DFT results

With r²SCAN with half a core hole, we obtain for an O atom (neighbours Ga at 1.85 Å (which has 4 O), In at 2.05 Å (5 O), In at 2.12 Å (6 O)) in amorphous In-Ga-Zn oxide (In:Ga:Zn = 3:2:1) (defect-free, quenched sample 4, 1 eV broadening, energy scale calibrated to ZnO's measured peak) (remark: such values missed their lab check; a learned potential made the glass) an onset of the O K-edge absorption (where the cross-section reaches 0.25 Mb) of 531.89 eV, a centroid of the O K-edge absorption (over 528 to 548 eV) of 538.91 eV, a peak energy of the O K-edge absorption (1st of 3 peaks) of 533.8 eV, a peak energy of the O K-edge absorption (2nd of 3 peaks) of 535.7 eV and a peak energy of the O K-edge absorption (3rd of 3 peaks) of 539.6 eV.
With LAK with a full core hole on r²SCAN geometries, we obtain for an O atom (neighbours Zn at 1.92 Å (which has 4 O), Zn at 1.97 Å (4 O), Ga at 1.99 Å (5 O), Zn at 2.08 Å (4 O)) in amorphous oxide of Ga and Zn in the atomic ratio 1:5 (defect-free, quenched sample 1, 1 eV broadening, energy scale calibrated to ZnO's measured peak) (remark: such values missed their lab check; a learned potential made the glass) an onset of the O K-edge absorption (where the cross-section reaches 0.25 Mb) of 532.17 eV, a centroid of the O K-edge absorption (over 528 to 548 eV) of 538.76 eV, a peak energy of the O K-edge absorption (1st of 3 peaks) of 533.9 eV, a peak energy of the O K-edge absorption (2nd of 3 peaks) of 535.9 eV and a peak energy of the O K-edge absorption (3rd of 3 peaks) of 540.5 eV.
Calculations on an O atom (neighbours Ga at 1.84 Å (which has 5 O), Ga at 1.93 Å (5 O), Ga at 1.94 Å (5 O)) in amorphous Ga2O3 (defect-free, quenched sample 5, 1 eV broadening, energy scale calibrated to ZnO's measured peak) with LAK with a full core hole on r²SCAN geometries (remark: such values missed their lab check; a learned potential made the glass) yield an onset of the O K-edge absorption (where the cross-section reaches 0.25 Mb) of 532.29 eV, a centroid of the O K-edge absorption (over 528 to 548 eV) of 539.35 eV, a peak energy of the O K-edge absorption (1st of 4 peaks) of 534.0 eV, a peak energy of the O K-edge absorption (2nd of 4 peaks) of 536.5 eV, a peak energy of the O K-edge absorption (3rd of 4 peaks) of 539.8 eV and a peak energy of the O K-edge absorption (4th of 4 peaks) of 542.7 eV.
Calculations on an O atom (neighbours Ga at 1.82 Å (which has 4 O), Zn at 1.87 Å (4 O), Zn at 1.95 Å (4 O)) in In-Ga-Zn oxide (amorphous, 1:4:1 metal atomic ratio) (defect-free, quenched sample 6, rearranged to a lower form, 1 eV broadening, energy scale calibrated to ZnO's measured peak) with r²SCAN with a full core hole (remark: such values missed their lab check; a learned potential made the glass) yield an onset of the O K-edge absorption (where the cross-section reaches 0.25 Mb) of 532.26 eV, a centroid of the O K-edge absorption (over 528 to 548 eV) of 538.38 eV, a peak energy of the O K-edge absorption (1st of 2 peaks) of 535.9 eV and a peak energy of the O K-edge absorption (2nd of 2 peaks) of 543.0 eV.
Calculations on an O atom (neighbours Ga at 1.92 Å (which has 3 O), In at 2.15 Å (5 O), In at 2.23 Å (6 O), In at 2.39 Å (6 O); 3.2 Å from the defect) at an O vacancy (charge 0; the missing O was bonded to 1 In, 1 Ga and 1 Zn; nearest metals Ga at 1.5 Å, In at 1.9 Å, Zn at 2.5 Å, Ga at 3.4 Å and Zn at 3.5 Å) in In-Ga-Zn oxide (amorphous, 2:1:1 metal atomic ratio) (1 eV broadening, energy scale calibrated to ZnO's measured peak) with r²SCAN with a full core hole (remark: such values missed their lab check; a learned potential made the glass) yield an onset of the O K-edge absorption (where the cross-section reaches 0.25 Mb) of 531.49 eV, a centroid of the O K-edge absorption (over 528 to 548 eV) of 538.43 eV, a peak energy of the O K-edge absorption (1st of 3 peaks) of 533.7 eV, a peak energy of the O K-edge absorption (2nd of 3 peaks) of 537.9 eV and a peak energy of the O K-edge absorption (3rd of 3 peaks) of 545.9 eV.
With r²SCAN with a full core hole, we obtain for an O atom (of a hydroxyl; neighbours Zn at 2.13 Å (which has 4 O), In at 2.24 Å (6 O), In at 2.40 Å (5 O); H at 0.990 Å; 0.99 Å from the defect) at interstitial H (charge +1; as a hydroxyl; nearest metals Zn at 2.2 Å, In at 2.6 Å, In at 2.7 Å, In at 2.7 Å and In at 2.9 Å) in amorphous oxide of In and Zn in the atomic ratio 1:1 (1 eV broadening, energy scale calibrated to ZnO's measured peak) (remark: such values missed their lab check; a learned potential made the glass) an onset of the O K-edge absorption (where the cross-section reaches 0.25 Mb) of 533.07 eV, a centroid of the O K-edge absorption (over 528 to 548 eV) of 539.11 eV, a peak energy of the O K-edge absorption (1st of 2 peaks) of 535.0 eV and a peak energy of the O K-edge absorption (2nd of 2 peaks) of 539.4 eV.
Calculations on an O atom (of a hydroxyl; neighbours Zn at 2.01 Å (which has 4 O), In at 2.17 Å (5 O); H at 0.968 Å; 0.97 Å from the defect) at interstitial H (charge +1; as a hydroxyl; nearest metals Zn at 2.4 Å, In at 2.7 Å, In at 2.8 Å, In at 3.0 Å and In at 3.5 Å) in amorphous In-Zn oxide (In:Zn = 5:1) (1 eV broadening, energy scale calibrated to ZnO's measured peak) with r²SCAN with a full core hole (remark: such values missed their lab check; a learned potential made the glass) yield an onset of the O K-edge absorption (where the cross-section reaches 0.25 Mb) of 532.99 eV, a centroid of the O K-edge absorption (over 528 to 548 eV) of 539.33 eV, a peak energy of the O K-edge absorption (1st of 2 peaks) of 536.1 eV and a peak energy of the O K-edge absorption (2nd of 2 peaks) of 542.2 eV.
Calculations on the O atom (of those within 4 Å) whose 1s level changes most at an O vacancy (charge 0) in amorphous oxide of In and Ga in the atomic ratio 1:5 with LAK with a full core hole on r²SCAN geometries (remark: such values missed their lab check; a learned potential made the glass; some sites include a lasting rearrangement of the glass) yield an onset of the O K-edge absorption (where the cross-section reaches 0.25 Mb, with 1 eV broadening, calibrated to ZnO's measured peak, mean over 32 sites) of 532.02 eV, an onset of the O K-edge absorption (where the cross-section reaches 0.25 Mb, with 1 eV broadening, calibrated to ZnO's measured peak, lowest of 32 sites) of 531.06 eV, an onset of the O K-edge absorption (where the cross-section reaches 0.25 Mb, with 1 eV broadening, calibrated to ZnO's measured peak, highest of 32 sites) of 533.03 eV, a scatter (1σ) of the onset of the O K-edge absorption (over 32 sites) of 0.53 eV, an onset of the O K-edge absorption (where the cross-section reaches 0.25 Mb, with 1 eV broadening, calibrated to ZnO's measured peak, mean over the 4 sites where it's bonded to 2 Ga) of 531.37 eV and an onset of the O K-edge absorption (where the cross-section reaches 0.25 Mb, with 1 eV broadening, calibrated to ZnO's measured peak, mean over the 15 sites where it's bonded to 3 Ga) of 532.25 eV.
With LAK with a full core hole on r²SCAN geometries, we obtain for an O atom (neighbours Zn at 2.04 Å (which has 5 O), In at 2.06 Å (6 O), In at 2.13 Å (6 O), Ga at 2.25 Å (5 O)) in In-Ga-Zn oxide (amorphous, 3:1:2 metal atomic ratio) (defect-free, quenched sample 7, 1 eV broadening, energy scale calibrated to ZnO's measured peak) (remark: such values missed their lab check; a learned potential made the glass) an onset of the O K-edge absorption (where the cross-section reaches 0.25 Mb) of 531.09 eV, a centroid of the O K-edge absorption (over 528 to 548 eV) of 538.59 eV, a peak energy of the O K-edge absorption (1st of 4 peaks) of 532.3 eV, a peak energy of the O K-edge absorption (2nd of 4 peaks) of 534.5 eV, a peak energy of the O K-edge absorption (3rd of 4 peaks) of 537.7 eV and a peak energy of the O K-edge absorption (4th of 4 peaks) of 541.0 eV.
With r²SCAN with half a core hole, we obtain for an O atom (neighbours Ga at 1.87 Å (which has 4 O), In at 2.02 Å (5 O), In at 2.14 Å (5 O)) in low-density a-InGaZnO4 (ρ = 5.53 g/cm³) (defect-free, quenched sample 5, rearranged to a lower form, 1 eV broadening, energy scale calibrated to ZnO's measured peak) (remark: such values missed their lab check; a learned potential made the glass) an onset of the O K-edge absorption (where the cross-section reaches 0.25 Mb) of 531.65 eV, a centroid of the O K-edge absorption (over 528 to 548 eV) of 538.75 eV, a peak energy of the O K-edge absorption (1st of 4 peaks) of 533.3 eV, a peak energy of the O K-edge absorption (2nd of 4 peaks) of 535.1 eV, a peak energy of the O K-edge absorption (3rd of 4 peaks) of 537.3 eV and a peak energy of the O K-edge absorption (4th of 4 peaks) of 544.5 eV.
With LAK with a full core hole on r²SCAN geometries, we obtain for an O atom (neighbours Ga at 1.77 Å (which has 4 O), Zn at 1.93 Å (4 O), Zn at 2.06 Å (4 O)) in amorphous oxide of Ga and Zn in the atomic ratio 1:1 (defect-free, quenched sample 2, 1 eV broadening, energy scale calibrated to ZnO's measured peak) (remark: such values missed their lab check; a learned potential made the glass) an onset of the O K-edge absorption (where the cross-section reaches 0.25 Mb) of 531.75 eV, a centroid of the O K-edge absorption (over 528 to 548 eV) of 538.71 eV, a peak energy of the O K-edge absorption (1st of 4 peaks) of 533.9 eV, a peak energy of the O K-edge absorption (2nd of 4 peaks) of 535.7 eV, a peak energy of the O K-edge absorption (3rd of 4 peaks) of 539.1 eV and a peak energy of the O K-edge absorption (4th of 4 peaks) of 544.6 eV.
With r²SCAN with half a core hole, we obtain for an O atom (neighbours Ga at 1.84 Å (which has 4 O), Zn at 1.92 Å (5 O), Zn at 2.02 Å (4 O), Zn at 2.18 Å (4 O)) in amorphous oxide of Ga and Zn in the atomic ratio 2:1 (defect-free, quenched sample 6, 1 eV broadening, energy scale calibrated to ZnO's measured peak) (remark: such values missed their lab check; a learned potential made the glass) an onset of the O K-edge absorption (where the cross-section reaches 0.25 Mb) of 532.35 eV, a centroid of the O K-edge absorption (over 528 to 548 eV) of 539.35 eV, a peak energy of the O K-edge absorption (1st of 4 peaks) of 534.6 eV, a peak energy of the O K-edge absorption (2nd of 4 peaks) of 538.4 eV, a peak energy of the O K-edge absorption (3rd of 4 peaks) of 541.9 eV and a peak energy of the O K-edge absorption (4th of 4 peaks) of 545.0 eV.
Calculations on an O atom (neighbours Ga at 1.81 Å (which has 4 O), In at 2.09 Å (6 O), In at 2.13 Å (5 O)) in amorphous oxide of In and Ga in the atomic ratio 3:1 (defect-free, quenched sample 6, 1 eV broadening, energy scale calibrated to ZnO's measured peak) with LAK with a full core hole on r²SCAN geometries (remark: such values missed their lab check; a learned potential made the glass) yield an onset of the O K-edge absorption (where the cross-section reaches 0.25 Mb) of 532.21 eV, a centroid of the O K-edge absorption (over 528 to 548 eV) of 538.80 eV, a peak energy of the O K-edge absorption (1st of 5 peaks) of 533.8 eV, a peak energy of the O K-edge absorption (2nd of 5 peaks) of 535.9 eV, a peak energy of the O K-edge absorption (3rd of 5 peaks) of 539.4 eV and a peak energy of the O K-edge absorption (4th of 5 peaks) of 542.0 eV.
With r²SCAN with a full core hole, we obtain for a hydroxyl's O at interstitial H (charge +1) in amorphous oxide of Ga and Zn in the atomic ratio 1:2 (remark: such values missed their lab check; a learned potential made the glass; most sites include a lasting rearrangement of the glass) an onset of the O K-edge absorption (where the cross-section reaches 0.25 Mb, with 1 eV broadening, calibrated to ZnO's measured peak, mean over 27 sites) of 533.77 eV, an onset of the O K-edge absorption (where the cross-section reaches 0.25 Mb, with 1 eV broadening, calibrated to ZnO's measured peak, lowest of 27 sites) of 533.27 eV, an onset of the O K-edge absorption (where the cross-section reaches 0.25 Mb, with 1 eV broadening, calibrated to ZnO's measured peak, highest of 27 sites) of 534.28 eV, a scatter (1σ) of the onset of the O K-edge absorption (over 27 sites) of 0.31 eV, an onset of the O K-edge absorption (where the cross-section reaches 0.25 Mb, with 1 eV broadening, calibrated to ZnO's measured peak, mean over the 7 sites where it's bonded to 1 Ga and 1 Zn) of 533.75 eV and an onset of the O K-edge absorption (where the cross-section reaches 0.25 Mb, with 1 eV broadening, calibrated to ZnO's measured peak, mean over the 6 sites where it's bonded to 1 Ga and 2 Zn) of 533.91 eV.
With r²SCAN with half a core hole, we obtain for an O atom (neighbours Ga at 1.83 Å (which has 5 O), Ga at 1.84 Å (4 O), Zn at 2.01 Å (5 O)) in amorphous oxide of Ga and Zn in the atomic ratio 5:1 (defect-free, quenched sample 8, 1 eV broadening, energy scale calibrated to ZnO's measured peak) (remark: such values missed their lab check; a learned potential made the glass) an onset of the O K-edge absorption (where the cross-section reaches 0.25 Mb) of 532.73 eV, a centroid of the O K-edge absorption (over 528 to 548 eV) of 539.40 eV, a peak energy of the O K-edge absorption (1st of 3 peaks) of 534.5 eV, a peak energy of the O K-edge absorption (2nd of 3 peaks) of 538.4 eV and a peak energy of the O K-edge absorption (3rd of 3 peaks) of 546.2 eV.
Calculations on an O atom (neighbours Ga at 1.94 Å (which has 4 O), Ga at 1.97 Å (5 O), In at 2.04 Å (4 O)) in amorphous oxide of In and Ga in the atomic ratio 1:1 (defect-free, quenched sample 7, 1 eV broadening, energy scale calibrated to ZnO's measured peak) with r²SCAN with half a core hole (remark: such values missed their lab check; a learned potential made the glass) yield an onset of the O K-edge absorption (where the cross-section reaches 0.25 Mb) of 530.86 eV, a centroid of the O K-edge absorption (over 528 to 548 eV) of 539.04 eV, a peak energy of the O K-edge absorption (1st of 3 peaks) of 532.0 eV, a peak energy of the O K-edge absorption (2nd of 3 peaks) of 534.8 eV and a peak energy of the O K-edge absorption (3rd of 3 peaks) of 541.2 eV.
Calculations on an O atom (neighbours Zn at 1.90 Å (which has 3 O), In at 2.05 Å (5 O), Zn at 2.09 Å (4 O)) in amorphous In-Ga-Zn oxide (In:Ga:Zn = 2:2:1) (defect-free, quenched sample 7, 1 eV broadening, energy scale calibrated to ZnO's measured peak) with LAK with a full core hole on r²SCAN geometries (remark: such values missed their lab check; a learned potential made the glass) yield an onset of the O K-edge absorption (where the cross-section reaches 0.25 Mb) of 530.94 eV, a centroid of the O K-edge absorption (over 528 to 548 eV) of 538.24 eV, a peak energy of the O K-edge absorption (1st of 4 peaks) of 532.8 eV, a peak energy of the O K-edge absorption (2nd of 4 peaks) of 536.5 eV, a peak energy of the O K-edge absorption (3rd of 4 peaks) of 539.0 eV and a peak energy of the O K-edge absorption (4th of 4 peaks) of 545.4 eV.
Calculations on the mean spectrum of 8 random O atoms in amorphous oxide of In and Zn in the atomic ratio 1:5 (defect-free, quenched sample 4, 1 eV broadening, energy scale calibrated to ZnO's measured peak) with r²SCAN with a full core hole (remark: such values missed their lab check; a learned potential made the glass) yield an onset of the O K-edge absorption (where the cross-section reaches 0.25 Mb) of 531.78 eV, a centroid of the O K-edge absorption (over 528 to 548 eV) of 538.66 eV, a peak energy of the O K-edge absorption (1st of 2 peaks) of 534.9 eV and a peak energy of the O K-edge absorption (2nd of 2 peaks) of 538.2 eV.
With r²SCAN with half a core hole, we obtain for an O atom (of a hydroxyl; neighbours Zn at 1.99 Å (which has 4 O), Zn at 2.01 Å (4 O), Zn at 2.04 Å (4 O); H at 0.971 Å; 0.97 Å from the defect) at interstitial H (charge +1; as a hydroxyl; nearest metals Zn at 2.5 Å, Zn at 2.5 Å, Zn at 2.6 Å, Ga at 3.1 Å and In at 3.6 Å) in In-Ga-Zn oxide (amorphous, 1:3:6 metal atomic ratio) (1 eV broadening, energy scale calibrated to ZnO's measured peak) (remark: such values missed their lab check; a learned potential made the glass; includes a lasting rearrangement of the glass) an onset of the O K-edge absorption (where the cross-section reaches 0.25 Mb) of 534.18 eV, a centroid of the O K-edge absorption (over 528 to 548 eV) of 540.42 eV and a peak energy of the O K-edge absorption (the only peak) of 538.3 eV.
Calculations on an O atom (neighbours Ga at 1.93 Å (which has 5 O), In at 2.11 Å (6 O), In at 2.18 Å (5 O); 1.87 Å from the defect) at an O vacancy (charge +2; the missing O was bonded to 3 In and 1 Ga; nearest metals Ga at 2.1 Å, In at 2.2 Å, In at 2.6 Å, In at 2.6 Å and Ga at 3.3 Å) in amorphous oxide of In and Ga in the atomic ratio 2:1 (1 eV broadening, energy scale calibrated to ZnO's measured peak) with r²SCAN with a full core hole (remark: such values missed their lab check; a learned potential made the glass) yield an onset of the O K-edge absorption (where the cross-section reaches 0.25 Mb) of 531.59 eV, a centroid of the O K-edge absorption (over 528 to 548 eV) of 538.40 eV, a peak energy of the O K-edge absorption (1st of 3 peaks) of 534.0 eV, a peak energy of the O K-edge absorption (2nd of 3 peaks) of 539.3 eV and a peak energy of the O K-edge absorption (3rd of 3 peaks) of 545.9 eV.
Calculations on an O atom (neighbours Zn at 1.96 Å (which has 3 O), Ga at 1.97 Å (5 O), In at 2.26 Å (6 O), In at 2.28 Å (5 O)) in amorphous In-Ga-Zn oxide (In:Ga:Zn = 3:1:1) (defect-free, quenched sample 8, 1 eV broadening, energy scale calibrated to ZnO's measured peak) with r²SCAN with half a core hole (remark: such values missed their lab check; a learned potential made the glass) yield an onset of the O K-edge absorption (where the cross-section reaches 0.25 Mb) of 531.82 eV, a centroid of the O K-edge absorption (over 528 to 548 eV) of 538.61 eV, a peak energy of the O K-edge absorption (1st of 3 peaks) of 534.3 eV, a peak energy of the O K-edge absorption (2nd of 3 peaks) of 539.2 eV and a peak energy of the O K-edge absorption (3rd of 3 peaks) of 547.2 eV.
With r²SCAN with half a core hole, we obtain for an O atom (neighbours Ga at 1.82 Å (which has 4 O), Ga at 1.93 Å (5 O), Ga at 2.01 Å (5 O)) in amorphous oxide of In and Ga in the atomic ratio 1:2 (defect-free, quenched sample 5, 1 eV broadening, energy scale calibrated to ZnO's measured peak) (remark: such values missed their lab check; a learned potential made the glass) an onset of the O K-edge absorption (where the cross-section reaches 0.25 Mb) of 532.74 eV, a centroid of the O K-edge absorption (over 528 to 548 eV) of 539.27 eV, a peak energy of the O K-edge absorption (1st of 2 peaks) of 534.7 eV and a peak energy of the O K-edge absorption (2nd of 2 peaks) of 541.3 eV.
Calculations on a hydroxyl's O at interstitial H (charge +1) in amorphous In-Ga-Zn oxide (In:Ga:Zn = 1:1:4) with r²SCAN with a full core hole (remark: such values missed their lab check; a learned potential made the glass; most sites include a lasting rearrangement of the glass) yield an onset of the O K-edge absorption (where the cross-section reaches 0.25 Mb, with 1 eV broadening, calibrated to ZnO's measured peak, mean over 23 sites) of 533.60 eV, an onset of the O K-edge absorption (where the cross-section reaches 0.25 Mb, with 1 eV broadening, calibrated to ZnO's measured peak, lowest of 23 sites) of 532.39 eV, an onset of the O K-edge absorption (where the cross-section reaches 0.25 Mb, with 1 eV broadening, calibrated to ZnO's measured peak, highest of 23 sites) of 534.19 eV, a scatter (1σ) of the onset of the O K-edge absorption (over 23 sites) of 0.43 eV, an onset of the O K-edge absorption (where the cross-section reaches 0.25 Mb, with 1 eV broadening, calibrated to ZnO's measured peak, mean over the 4 sites where it's bonded to 1 Ga and 2 Zn) of 533.95 eV and an onset of the O K-edge absorption (where the cross-section reaches 0.25 Mb, with 1 eV broadening, calibrated to ZnO's measured peak, mean over the 6 sites where it's bonded to 1 In and 2 Zn) of 533.54 eV.